Simulation summary

crystal  space group  case  method  remark  result
wurtzite AlN  -  complex of a substitutional zinc impurity at the aluminum site and a nitrogen vacancy (Zn_Al–V_N), charge +1, spin 1/2, about Cs symmetry, nucleus: Zn with 3 N at 1.95 to 1.97 Å, part of the defect, 3.38 Å from the atom with the most spin  PBEsol on HSE06 geometries  the isotropic part lacks core polarization  isotropic part of the zinc-67 hyperfine coupling 5.30 MHz; Zn-67 anisotropic HFCC A_dip (A∥ = A_iso + 2A_dip) 5.25 MHz
otherwise clean InP(001)-2×4 with mixed dimers  -  reaction H2(g) + Cl* → H* + HCl(g) (exchange with a surface group; the molecule's H atom bonds to the surface group's Cl atom, and the rest of the molecule stays on the surface) at a surface In atom, a neighbouring P bears H, 2.77 nm² cell  r2SCAN+rVV10  -  qB(reacting In, TS) 0.66 e; qB(reacting Cl, TS) -0.64 e
β-N4Si3  -  complex of a substitutional hafnium impurity at the silicon site and a substitutional magnesium impurity at the silicon site (Hf_Si–Mg_Si), charge 0, atom: Hf with 5 N at 1.87 to 2.86 Å, part of the defect  r2SCAN ΔSCF  such values missed their lab check, which had only other elements; the frozen core may make Hf's shifts 10 to 20% too large  Hf 4f core-level shift with respect to Hf_Si in the 0 charge state -0.21 eV; initial-state Hf 4f binding-energy shift with respect to the Hf_Si defect with charge 0 -0.20 eV; final-state component of the Hf 4f CLS (vs. Hf_Si with q = 0) -0.01 eV
(0001) face of ruthenium with 25% of its hcp hollows filled by oxygen in a 2×2 superstructure  -  O atom (bonded to C and Hf; one of 2 alike) of intact adsorbed Hf(OtBu)4, adsorption density 0.57 nm⁻²  r2SCAN on r2SCAN+rVV10 geometries  a bond of the surface opens  ground-state Bader charge of O -1.22 e; final-state partial charge on O from Bader analysis, including the charge of the core hole -0.72 e; Bader electrons gained by the adsorbate upon core-hole creation (overestimates the charge transfer) 0.44; range (max − min) of O 1s shifts over like atoms in the initial-state approximation 0.14 eV
SiH3CH3* → SiH2CH3* + H* on Si-terminated C54-TiSi2(111) with 5.9 I/nm² preadsorbed  -  A = 1.36 nm²  optB88-vdW//rev-vdW-DF2  the same calculation in rev-vdW-DF2 missed its lab check on clean surfaces' barriers; the layer has a lower arrangement that the search missed; the layer rearranges into a higher form than its reference, and a lower one may exist; it binds differently on the clean surface; the clean surface's value is doubtful  transition-state destabilisation relative to the clean surface, both energies referenced to the gas (positive = less stable) 0.79 eV
AlI3 adsorbed on Al-terminated θ-CuAl2(001) precovered with 1.1 iPr-amd per nm²  -  1.83 nm² cell, iPr-amd: N,N'-diisopropylacetamidinate  RPBE//rev-vdW-DF2  the same calculation in rev-vdW-DF2 missed its lab check on clean surfaces; the surface itself rearranges  chemisorption or physisorption energy (negative if bound) -0.92 eV
GeO2/Ge(001) stack  -  Ge atom (bonded to 4 O at 1.72 to 1.89 Å; 2.3 Å from the defect's centre; 2.2 Å into the amorphous GeO2 from the interface) at interstitial H (charge +1; 0.1 Å into the amorphous GeO2 from the interface) in a stack  HSE06 ΔSCF  atoms' shifts narrowly missed their lab check; one small model of the interface  ΔBE (Ge 2p, same atom, with defect minus without) 0.97 eV
*Rh(CH2CHCH2)(CO)2 + *O → *Rh(CH2CHCH)(CO)2 + *OH on Rh(100)  -  -  optB88-vdW//rev-vdW-DF2  the same calculation in rev-vdW-DF2 missed its lab check  activation energy relative to the separately adsorbed reactants 0.90 eV
oxygen interstitial close to the amorphous Al2O3/amorphous InGaZn4O7 interface  -  0.7 Å into the amorphous Al2O3 from interface 1, bonded to 1 Al + 3 Zn at charge +1, bonded to 1 Al + 1 Ga + 1 Zn at charge -2  r2SCAN meta-GGA  one site in one model; the glass itself may hold the carrier; the defect moves or rebonds away from this site; not converged with the cell's size; its depth differs with its charge; the same calculation in HSE06 missed its lab check  ε(+1/0) − E_VBM, a-InGaZn4O7 0.14 eV
W  Im-3m  kink in the step along [001] on the (110) surface, unreconstructed, from the vicinal (14 7 -1) surface with kinks 11.0 Å apart and terraces 6.7 Å wide, mean over the W atoms with 11 neighbours within 3.28 Å  DFT (PBEsol)  -  displacement u⊥ from the bulk lattice site (normal to the vicinal plane, positive outwards) -0.02 Å; average relative bond-length change Δd/d_bulk -0.2 %; occupied d-band center relative to the Fermi level -2.41 eV
cubic CoSi  P213, No. 198  H bound to the Co vacancy, H coordination: 2 Co + 1 Si, incl. E_f of the Co vacancy, μ_H from H2(g), μ_Co from elemental Co  PBEsol on rescaled r2SCAN geometries  not checked against measurements  heat of solution without zero-point correction 1.99 eV; solution energy including r2SCAN zero-point energy 2.05 eV
the reactant complex of the gas-phase oxidative addition RhCl3 + H2S → RhH(SH)Cl3  -  singlet  ωB97X-D3(BJ)  -  overall charge on the first reactant's atoms by Hirshfeld (stockholder) partitioning -0.40 e
monoclinic Ga2O3  -  complex of a substitutional magnesium impurity at the gallium site and a substitutional silicon impurity at the gallium site (Mg_Ga–Si_Ga), charge +1, spin 1/2, on the Ga site with 4 O at a mean 1.84 Å and the Ga site with 6 O at a mean 2.00 Å, about C1 symmetry, nucleus: Si with 4 O at 1.64 to 1.66 Å, part of the defect, 4.48 Å from the atom with the most spin  HSE06 hybrid DFT  the isotropic part lacks core polarization  Fermi-contact hyperfine coupling a for silicon-29 0.04 MHz; b(²⁹Si) (A∥ = a + 2b) -0.22 MHz
Ir(cyclo[C(CH2)CHCHCHCH])(chd) at Ir(100)  -  chd: 1,3-cyclohexadiene  r2SCAN+rVV10//rev-vdW-DF2  the same calculation in rev-vdW-DF2 missed its lab check; an adsorbate's ring lies on the surface, and has nearly left its metal  energy of formation from Ir(s), CH4(g) and H2(g) 9.14 eV
OH/H-terminated Ge(100)-(2×1) (one of each per dimer, all OH on the same side of the dimer row)  -  C atom (in C6H18N3Ti; bonded to 3 H and N; one of 6 alike) of the adsorbed product of the step O-H* + Ti(NMe2)4 → O-Ti(NMe2)3* + HNMe2, adsorption density 0.78 nm⁻²  HSE06 ΔSCF on r2SCAN+rVV10 geometries  its lab check passed, but had no case like this; the product may have lower forms  binding energy Eb of the carbon 1s level with respect to the vacuum level of the surface without adsorbates (calibrated to one measured line) 289.91 eV
the gas-phase ligand exchange RhF6 + SiH(CH3)3 → RhHF5 + SiF(CH3)3  -  -  ωB97X-D3(BJ)  -  reacting Rh-F bond length in reactant 1 1.81 Å; Rh-F Mayer BO (reacting bond, reactant 1) 0.90; Hirshfeld charge of Rh in the first reactant 1.05 e; R_Si–H (reacting bond in reactant 2) 1.49 Å; Mayer's bond order for the reacting silicon-hydrogen bond in the second-listed reactant 0.94; Si Hirshfeld charge (reactant 2) 0.36 e